1. phosphorus-doped oxide (PSG) with 1 P per 8 Si (Si32P4O74 cell), reaction Si-O + H2 → Si-H + H-O of one molecule with one Si-O bond, one site chosen for a low-lying TS, d(Si–O) = 1.63 Å, ∠Si–O–Si = 127°, 4 O on the attacked Si, 2 Si on the leaving O: r2SCAN on r2SCAN+rVV10 geometries (remark: not checked against measurements; the glass is a bond-switching model) energy of the pre-reaction complex relative to the gas-phase molecule and the bare glass -0.02 eV
2. interstitial H in amorphous In-Ga oxide (In:Ga = 2:1), mean over sites: DD-PBE0 (remark: a learned potential made the glass; not checked against measurements) minimum single-hop proton migration barrier to another O, q = +1 0.75 eV
3. gas-phase reaction SiF2(CH3)2 → C2H6 + SiF2: ωB97M(2)//PBE0-D3(BJ) (remark: not checked against measurements) molar reaction enthalpy at 298 K 204.4 kJ mol⁻¹
4. CCCC_ad → CCC_ad + Cad step on the Al-terminated γ-TiAl(110) slab: harmonic transition-state theory on r2SCAN+rVV10//rev-vdW-DF2 (remark: the same calculation in rev-vdW-DF2 missed its lab check on barriers; the surface itself rearranges; the slab's lower magnetic state isn't used) log₁₀ of the forward rate constant kf (s⁻¹) at 200 °C 2.5, log₁₀ of the forward rate constant kf (s⁻¹) at 300 °C 4.4, log₁₀ of the forward rate constant kf (s⁻¹) at 400 °C 5.7, log10 of the site-normalized backward rate constant in s⁻¹ at unit coverages, 300 °C -3.4
5. (100)-oriented Si0.5Ge0.5 with a 2×1 surface whose dimer atoms each carry one H, etch step (*Si)2SiF2 + HF(g) + H2O(g) → (*Si)SiF3 + *SiH + H2O(g) (HF breaking the Si-Si back bond, with H2O as the proton's relay; once the site has reacted with 1 HF), attack on the 2.35 Å bond of Si, initial distances to F, F, Si and Si of 1.60, 1.61, 2.34 and 2.35 Å respectively, 1.22 nm² slab cell: HSE06-D3(BJ)//r2SCAN+rVV10 (remark: not checked against measurements; one random arrangement of the alloy) total adsorption energy of the two co-adsorbed reactants (negative for exothermic adsorption) -0.78 eV, ΔE (separated reactants → separated products) -1.08 eV, energy of the adsorbed products relative to the separated reactants -1.20 eV, E_des of the gaseous product 0.12 eV
6. a-InZnO (In:Zn = 2:1), O atom (bonded to 2 In and 1 Zn; 3.46 Å from the defect) at interstitial H (charge -1; as a hydroxyl; nearest metals In at 2.3 Å, Zn at 2.3 Å, In at 2.4 Å, In at 2.5 Å and In at 2.9 Å): LAK on r2SCAN geometries (remark: such values missed their lab check; a learned potential made the glass; it may ionize in a larger cell; metals trap two of the electrons, and in HSE06 such forms are almost never as stable as charge +1; includes a lasting rearrangement of the glass) ¹⁷O quadrupolar coupling constant C_Q 2.37 MHz
7. hydrogenated amorphous silicon carbide (a-SiC:H, 42 at.% H, Si40C44H60 cell), one Kr atom, diffusion bottleneck in one simulation cell, ring of 9 Si + 9 C, center 1.42 Å from the nearest unperturbed host atom, closest contact d(Kr–H) = 2.16 Å: r2SCAN+rVV10 (remark: not checked against measurements; the glass is a bond-switching model) permeation energy barrier ΔE_perm (top of the easiest pathway through the glass, with the free gas as zero) 2.79 eV, activation energy for diffusion, from the most stable site to the top of the easiest path through the glass 3.14 eV, ZPE correction to the permeation barrier 0.02 eV
8. reaction CH3NH2* → CH3* + NH2* on Si/Ti-terminated C54-TiSi2(131) (axes a < b < c): r2SCAN+rVV10//rev-vdW-DF2 (remark: the same calculation in rev-vdW-DF2 missed its lab check) activation energy from the adsorbed reactant 2.01 eV, transition-state level on the energy profile, with the gas-phase reactant as zero 0.26 eV